First-principles data

We ran r2SCAN on BaCu₃Mg₂ (space group #123) and found that its density ρ is 5.371 g/cm3, its mean distance to the closest neighbouring atom is 2.785 Å, its cell parameter a is 3.377 Å, its unit-cell edge length c is 10.21 Å and its average Cu-site bond length (first coordination sphere) is 2.724 Å.

We ran HSE06+D3 on Al₂Bi₂S₃Te₃ (space group #6) and found that its density ρ is 5.883 g/cm3, its mean distance to the closest neighbouring atom is 2.609 Å, its cell parameter a is 6.945 Å, its unit cell dimension b is 3.858 Å, its unit-cell edge length c is 10.12 Å and its lattice parameter β (conventional cell) is 97.99 degrees.

We ran r2SCAN on Cd₂SSeTe₃Zn₃ (space group #8) (Cm order with 56% unlike pairs) and found that its density ρ is 5.431 g/cm3, its mean distance to the closest neighbouring atom is 2.564 Å, its cell parameter a is 35.25 Å, its unit cell dimension b is 4.288 Å, its unit-cell edge length c is 7.420 Å and its lattice parameter β (conventional cell) is 94.08 degrees.

When Sn2BiSbTe5 (space group Cmc21) is calculated with r2SCAN, the density ρ is 5.952 g/cm3, the mean distance to the closest neighbouring atom is 2.975 Å, the cell parameter a is 4.365 Å, the unit cell dimension b is 19.05 Å, the unit-cell edge length c is 16.19 Å and the average Te-site bond length (first coordination sphere) is 3.293 Å.